| Compound | Space group | System | experiment | Theory | Remark | Result |
|---|---|---|---|---|---|---|
| Zr3S2Se4 | R3 | at 1 GPa | - | HSE06+D3 | without LO-TO splitting | ω_max(Γ) 317 cm⁻¹ |
| Ni-Cu-In compound NiCuIn | Amm2, No. 38 | - | - | PBEsol | - | Debye temperature derived from elastic moduli 324.8 K |
| Y₂Cu₂Te₃S | Cm, No. 8 | - | - | HSE06 | - | atomic volume 26.1 Å³ per atom |
| rubidium silver yttrium chloride RbAg₂YCl₆ | R3̄, No. 148 | in the KAg₂YCl₆ lattice | - | r2SCAN | - | low-frequency dielectric constant 6.4 |
| AgHg2InTe2Se2 | Fmm2 | - | - | r2SCAN | - | mass density 6.783 g/cm³; mean nearest-neighbor separation 2.696 Å; a-axis lattice constant 9.000 Å; b-axis lattice constant 9.009 Å; c-axis lattice parameter 12.52 Å; mean bond length at the Se site for 4-fold coordination 2.684 Å |
| Au-In-Zn compound Au₂InZn₃ | P4̄m2, No. 115 | - | - | PBEsol | - | atomic volume 19.2 Å³ per atom |
| AgTlSSe | I2₁2₁2₁, No. 24 | - | - | PET-OMat-S (machine-learned potential) | - | B0 43 GPa |
| rock-salt TiN | - | - | formation enthalpy -80.5 kcal/mol, or -1.75 eV/atom (face-centred cubic) | PET-OMAD-S (machine-learned potential) | - | heat of formation -1.97 eV atom⁻¹ |
| cubic CsHgCl₃ | Pm3̄m, No. 221 | - | - | PBEsol | - | D(E) averaged from about 0.2 eV below to about 0.2 eV above EF 0.134 states/eV per atom |
| Au-Cu-Zn compound AuCu₃Zn₄ | P4/mmm, No. 123 | - | - | PET-OMat-S (machine-learned potential) | - | lowest optical-branch frequency at the BZ center (negative for an imaginary mode) 75.25 cm⁻¹ |
| ScAlNAs | R3m, No. 160 | - | - | r2SCAN | - | D(E) averaged from about 0.2 eV below to about 0.2 eV above EF 0.065 states/eV per atom; C11 116.4 GPa; C12 88.52 GPa; C13 65.18 GPa; C33 212.9 GPa; C44 -14.65 GPa |
| barium mercury phosphide Ba₂HgP₂ | I4/mmm, No. 139 | - | - | PBEsol | - | lowest optical-branch frequency at the BZ center (negative for an imaginary mode) 36.21 cm⁻¹ |